First-principles data

With r2SCAN on HSE06 geometries, we obtain for a hydrogen–manganese defect pair (Hᵢ–Mn_Ga) in wurtzite gallium mononitride (charge +1, spin 2, about Cs symmetry, nucleus: Ga with 4 N at 1.94 to 2.02 Å, 4.45 Å from the atom with the most spin) (remark: the isotropic part lacks core polarization; in a test radical the isotropic part was over 25% off the all-electron value) a ⁶⁹Ga isotropic hyperfine coupling of 24.3 MHz and a ⁶⁹Ga anisotropic hyperfine parameter b (A∥ = a + 2b) of 2.21 MHz.
With r²SCAN, we obtain for hydrogen at an interstitial site in MgZn₇Se₈ (space group F-43m, cubic) (chemically ordered alloy) a nearest-neighbour H–Se distance, charge state +1 of 1.49 Å and a nearest-neighbour H–Zn distance, charge state -1 of 1.66 Å.
With RPBE, we obtain for titanium diboride (space group P6/mmm, hexagonal) (AlB₂-type, uniaxial tension along [10-10], other stress components relaxed) a true stress in tension at 1% strain of 5.89 GPa, a true stress in tension at 2.5% strain of 14.1 GPa, a true stress in tension at 5% strain of 26.4 GPa, a true stress in tension at 7.5% strain of 36.6 GPa, a true stress in tension at 10% strain of 44.1 GPa and a true stress in tension at 12.5% strain of 49.1 GPa.
Calculations on the reaction O-VCl3* + H2O + H2O → O-VCl2(OH)* + HCl + H2O (co-reactant's ligand exchange; following O-H* + VCl4 → O-VCl3* + HCl; the grafted V is bonded to one O and one OH of the surface) on alpha-cristobalite SiO₂ (101) surface, single silanol coverage 4.9 /nm² (1.63 nm² simulation cell) with HSE06-D3(BJ)//r2SCAN+rVV10 with a ωB97M-V cluster correction (remark: not checked against measurements) yield a coadsorption energy Eco-ads of both molecules before they react, negative if bound of -1.55 eV, a reaction energy from separated reactants to separated products of -0.01 eV, an energy change from separated reactants to products still adsorbed on the surface of -0.62 eV and an E_des (both gaseous products together) of 0.60 eV.